Simulation summary

Task: estimate the HSE06 result for a (110)-oriented surface of zinc monoxide [I4cm, No. 108] (film 4.5 angstroms in thickness).
Answer: calculated band gap 2.7 eV
In the lab, bulk ZnO (wurtzite, P63mc) shows a band gap of 3.37 eV.

Task: estimate the LDA result for the (110) surface of Cu2SnS3 [Cmc21] (11.4 Å film).
Answer: calculated band gap 0.3 eV

Task: estimate the HSE06 result for a (001)-oriented slab of Y6Ru5Ag (~7 Å thick ({110} of the parent cubic lattice), outermost Ru replaced by Os).
Answer: calculated band gap 0.0 eV

Q: What does HSEsol give for a (110)-oriented surface of VSnS4 [Imma, No. 74] (film 4.9 angstroms in thickness) (remark: doubtful)?
A: The calculated band gap is 0.8 eV.

Task: estimate the evGW0@r²SCAN result for CsSr2BiO5 [Immm, No. 71].
Answer: calculated band gap 3.2 eV

Q: What does PBEsol give for K2BF6 [Cm]?
A: The calculated band gap is 0.0 eV.

Q: What does HSE06 give for a (010)-oriented surface of La2RuFeSi4 [Amm2, No. 38] (film 10.5 angstroms in thickness)?
A: The calculated band gap is 0.0 eV.

Task: estimate the r²SCAN result for CsRbMgI4 [I4mm, No. 107].
Answer: calculated band gap 3.2 eV

Task: estimate the HSE06 result for a (10-10)-oriented surface of Al3As2Sb [P63mc, No. 186] (film 10.7 angstroms in thickness).
Answer: calculated band gap 1.5 eV

Q: What does HSE06 give for a (100)-oriented surface of Ti3Sn [I4/mmm, No. 139] (film 6.0 angstroms in thickness)?
A: The calculated band gap is 0.0 eV.

Task: estimate the PBEsol+DMFT result for a (110)-oriented surface of TiVCoAl [F-43m, No. 216] (film 6.3 angstroms in thickness).
Answer: calculated band gap 0.0 eV

Q: What does PBEsol give for Mn4Al3Ga9 [P2/m]?
A: The calculated band gap is 0.0 eV.

Q: What does r²SCAN give for BaIrIn4 [Pmma, No. 51]?
A: The calculated band gap is 0.0 eV.

Task: estimate the HSE06 result for a (11-20)-oriented surface of FeCo2Ni [R3m, No. 160] (film 7.4 angstroms in thickness).
Answer: calculated band gap 0.0 eV

Task: estimate the HSE06 result for the (11-20) surface of Sr2PdZn [R3m] (6.6 Å film).
Answer: calculated band gap 0.0 eV

Task: estimate the r²SCAN result for a (010)-oriented surface of PtGeSb [P21/c, No. 14] (film 6.4 angstroms in thickness) (remark: doubtful: the gap is so narrow that the bands may be crossed or inverted).
Answer: calculated band gap 0.1 eV